First-principles data

| Formula | Symmetry | System | Theory | Result |
|---|---|---|---|---|
| InGaAs2 | - | recoiling As atom, CuAu-ordered zinc blende structure, bonded to 2 Ga and 2 In, 144-atom cell at 0 K, kicked along [0.53 -1 -0.79], 57° from pointing at a bonded neighbour, on a line that passes 1.5 Å from the In atom 4.7 Å ahead, one trajectory after a recoil of 11.9 eV | r²SCAN molecular dynamics | distance of the struck atom from its site (at 7.09 fs) 0.39 Å; distance of the struck atom from its site (at 9.17 fs) 0.50 Å; distance of the struck atom from its site (at 13.43 fs) 0.72 Å; distance of the struck atom from its site (at 17.82 fs) 0.95 Å; distance of the struck atom from its site (at 27.02 fs) 1.39 Å; distance of the struck atom from its site (at 41.72 fs) 2.06 Å |
| AlSb | F-43m | Al recoil, primary knock-on atom with 4 bonds to Sb, given 11.9 eV of kinetic energy roughly 3° from [110], 38° from head-on with a bonded neighbor, aimed 0.2 Å wide of the Al atom 4.4 Å ahead, one 144-atom simulation at 0 K | r²SCAN molecular dynamics | distance of the struck atom from its site (at 36.68 fs) 2.59 Å; distance of the struck atom from its site (at 54.65 fs) 3.61 Å; distance of the struck atom from its site (at 82.2 fs) 4.73 Å; distance of the struck atom from its site (at 123.82 fs) 6.00 Å; distance of the struck atom from its site (at 182.05 fs) 5.86 Å; distance of the struck atom from its site (at 269.7 fs) 6.51 Å |